First-principles data

| formula | space group | system | functional | remark | result |
|---|---|---|---|---|---|
| IrCo$_{2}$Ni | P3m1, No. 156 | uniaxial strain ε = +0.5% along [1$\bar{1}$00] | DFT-PBE | - | D(E) averaged from about 0.2 eV below to about 0.2 eV above E$_{F}$ 1.311 states/eV per atom; spin polarization near E$_{F}$ -24.64 %; maximum atom-resolved spin moment 1.744 μ_B; strain energy per atom 0.288 meV/atom; σ (uniaxial, tension positive) 1.550 GPa |
| Ti2CSi | Pmmn | at 3 GPa | AM05 | - | D(E) averaged from about 0.2 eV below to about 0.2 eV above E$_{F}$ 0.377 states/eV per atom |
| Fe3RhN | Pm-3m | - | WC | - | D(E) averaged from about 0.2 eV below to about 0.2 eV above E$_{F}$ 1.224 states/eV per atom; spin polarization near E$_{F}$ -3.97 %; maximum atom-resolved spin moment 2.028 μ_B |
| CoAuCu$_{2}$Sn$_{4}$ | P2/m, No. 10 | (001) in-plane biaxial strain of -3% | SCAN | - | D(E) averaged from about 0.2 eV below to about 0.2 eV above E$_{F}$ 0.445 states/eV per atom |
| TiTaC$_{2}$ | C2/m, No. 12 | uniaxial strain ε = +0.75% along [001] | TPSS | - | D(E) averaged from about 0.2 eV below to about 0.2 eV above E$_{F}$ 0.291 states/eV per atom |
| PtAgCu$_{4}$ | Pm, No. 6 | - | DFT-PBEsol | - | D(E) averaged from about 0.2 eV below to about 0.2 eV above E$_{F}$ 0.295 states/eV per atom |
| VSiCSn | R3m, No. 160 | - | rev-vdW-DF2 | - | D(E) averaged from about 0.2 eV below to about 0.2 eV above E$_{F}$ 0.770 states/eV per atom; spin polarization near E$_{F}$ 17.57 %; maximum atom-resolved spin moment 1.470 μ_B |
| Hf$_{3}$Ge$_{2}$ | P4/mbm, No. 127 | uniaxial strain ε = +2.4% along [110] | DFT (r2SCAN) | - | D(E) averaged from about 0.2 eV below to about 0.2 eV above E$_{F}$ 0.603 states/eV per atom; strain energy per atom 6.480 meV/atom; σ (uniaxial, tension positive) 4.524 GPa |
| L12 Au$_{3}$Cu | - | - | WC+SOC | doubtful | D(E) averaged from about 0.2 eV below to about 0.2 eV above E$_{F}$ 0.271 states/eV per atom |
| ordered Si$_{2.5}$Ge$_{0.5}$C$_{2}$ | R3m, No. 160 | external pressure of 8 GPa | GFN1-xTB (tight binding) | - | D(E) averaged from about 0.2 eV below to about 0.2 eV above E$_{F}$ 0.174 states/eV per atom |
| cubic Laves phase CaPd$_{2}$ | - | - | DFT (r2SCAN) | - | D(E) averaged from about 0.2 eV below to about 0.2 eV above E$_{F}$ 0.505 states/eV per atom; Hill shear modulus 40.19 GPa; Hill Young's modulus E$_{H}$ 106.9 GPa; elastic stiffness coefficient c$_{11}$ 144.2 GPa; elastic stiffness coefficient c$_{12}$ 84.85 GPa; elastic stiffness coefficient c$_{44}$ 49.26 GPa |
| Ti$_{5}$C$_{2}$N$_{3}$ | C2/m, No. 12 | (001) in-plane biaxial strain of +1% | LAK | - | D(E) averaged from about 0.2 eV below to about 0.2 eV above E$_{F}$ 0.336 states/eV per atom |